When Al2 As3 Ga2 N1 (Cm) is calculated with r²SCAN, the average nearest-neighbor distance at the 4-coordinate Al site is 2.342 Å. We ran r²SCAN on Al5 As2 P3 (C2) and found that its average nearest-neighbor distance at the 4-coordinate Al site is 2.407 Å. When Al2 Cu2 S1 Te3 (C2) is calculated with GGA-PBEsol, the average nearest-neighbor distance at the 4-coordinate Al site is 2.545 Å. We ran r²SCAN+D3(BJ) on Al4 S3 Se1 (Cm) and found that its average nearest-neighbor distance at the 4-coordinate Al site is 2.401 Å. When Al3 As2 In1 P1 Sb1 (Pm) is calculated with r²SCAN, the average nearest-neighbor distance at the 4-coordinate Al site is 2.511 Å. We ran r²SCAN+D3(BJ) on Sb3AlSe2S2Te2 (Cm) and found that its average nearest-neighbor distance at the 4-coordinate Al site is 2.385 Å. We ran HSE on AgZnAlSe3 (Cm) and found that its average nearest-neighbor distance at the 4-coordinate Al site is 2.414 Å.